| crystal | case | functional | remark | ¹⁷⁷Hf Fermi contact hyperfine interaction [MHz] | dipolar ¹⁷⁷Hf hyperfine coupling constant T (A∥ = a_iso + 2T) [MHz] |
|---|---|---|---|---|---|
| monoclinic hafnia | Ta–Ba complex (Ta_Hf–Ba_Hf), charge 0, spin 1/2, about C1 symmetry, nucleus: Hf with 7 O at 2.03 to 2.23 Å, 2.16 Å from the atom with the most spin | HSE06 | this charge is never the stable one; the isotropic part lacks core polarization | -9.77 | -0.53 |